r²SCAN predicts that O<sub>N</sub>–B<sub>Al</sub> in wurtzite aluminum nitride (P6<sub>3</sub>mc, no. 186) (charge -1) (remark: such values missed their lab check, which had only other elements) has a ΔE<sub>B</sub>(Al 2p) relative to the perfect crystal (initial state, mean of 3 atoms 2.6 Å from the defect centre) of -0.08 eV, a mean Al 2p BE shift vs. defect-free bulk in the initial-state approximation (2 atoms 3.5 Å from the defect centre, lower-valued of 2 groups at this distance) of -0.92 eV, an initial-state Al 2p core-level binding energy shift relative to the pristine crystal, averaged over 2 atoms at 3.5 Å from the defect center (higher value of 2 inequivalent site types at that distance) of -0.48 eV, an initial-state Al 2p BE shift vs. pristine bulk (one atom, 4.8 Å from defect center) of -0.60 eV and an initial-state Al 2p BE shift vs. pristine bulk (one atom, 6.0 Å from defect center) of -0.62 eV. r²SCAN gives interstitial Co in alpha-Al2O3 (R-3c) (charge +3) (remark: such values missed their lab check, which had only other elements) a ΔE<sub>B</sub>(Al 2p) relative to the perfect crystal (initial state, mean of 2 atoms 2.3 Å from the defect centre) of 1.46 eV and a ΔE<sub>B</sub>(Al 2p) relative to the perfect crystal (initial state, mean of 6 atoms 2.8 Å from the defect centre) of 1.27 eV.